Calculated properties

1. monoclinic HfO2 (space group P21/c), C on O's site next to S on O's site, charge +1, spin 1/2, on the O site with 3 Hf at a mean 2.08 Å and the O site with 3 Hf at a mean 2.08 Å, about C1 symmetry, nucleus: Hf with 6 O at 2.03 to 2.27 Å, 1 C at 2.25 Å and 1 S at 3.22 Å, 2.25 Å from the atom with the most spin: DD-PBE0 on HSE06 geometries (remark: the isotropic part lacks core polarization) Hf-177 isotropic HFCC 18.4 MHz, ¹⁷⁷Hf anisotropic hyperfine parameter b (A∥ = a + 2b) 3.16 MHz